Calculated properties

At the r²SCAN+rVV10 level, the reaction O-H* + MoO2Cl2 → O-MoO2Cl* + HCl at a full inhibitor layer of bis(dimethylamino)dimethylsilane (bound by SiMe2(NMe2)2 + H* → SiC4H12N* + C2H7N; 2.0 per nm²) on amorphous MoO3 with 4.1 OH per nm² (a model of molybdenum's native oxide) (1.46 nm² cell) (remark: not checked against measurements; one patch of a glass that a learned potential made) shows a reaction energy with the products still adsorbed, referenced to the separated reactants of -0.34 eV and a ΔEr for non-interacting reactants going to non-interacting products of -0.05 eV.